{"compound": "Al2Ni(100) surface", "space_group": "I4/mmm, tetragonal", "system": "6.0 Å thick film", "method": "r²SCAN", "calculated band gap E_g [eV]": 0.00}
{"compound": "AuCsC2", "space_group": "C2/m, monoclinic", "method": "PBEsol", "remark": "doubtful: it relaxed to a cell whose proportions differ from the given one's by over 8%", "V/N [A^3/atom]": 29.0}
{"compound": "Sn5Mg(10-10) surface", "space_group": "P-62m, hexagonal", "system": "4.9 Å thick film", "method": "PBEsol", "vacuum work function [eV]": 4.24}
{"compound": "Ru5Nb2Ti3", "space_group": "P2/m, monoclinic", "method": "r²SCAN", "V/N [A^3/atom]": 14.9}
{"compound": "ScGe", "space_group": "P21/m", "method": "PBEsol", "mean density of states in a window of roughly ±0.4 eV centred on E_F [states/eV per atom]": 0.510, "VRH shear modulus G [GPa]": 63.33, "modulus of elasticity (Hill average) [GPa]": 156.4, "Poisson's ratio (Hill)": 0.235, "longitudinal wave speed c_L in a polycrystal [km/s]": 5.896, "aggregate shear-wave velocity V_S [km/s]": 3.471}
{"compound": "RuLa2Ca", "space_group": "C2/m, monoclinic", "system": "Ru_La^{0} (3-fold site), 24-site supercell", "method": "SCAN+rVV10", "mean density of states in a window of roughly ±0.4 eV centred on E_F [states/eV per atom]": 0.811}
{"compound": "RbLaMo2O8", "space_group": "P4/nnc", "system": "neutral Mo vacancy, 24-atom cell", "method": "HLE17", "remark": "doubtful", "calculated widest band gap in the vicinity of the Fermi level [eV]": 1.190}
{"compound": "InCu8Mg3", "space_group": "Cm, monoclinic", "system": "Cu_Mg^{0} (next to 12 Cu, 1 In and 3 Mg), 36-site supercell", "method": "HSE06", "mean density of states in a window of roughly ±0.4 eV centred on E_F [states/eV per atom]": 0.317}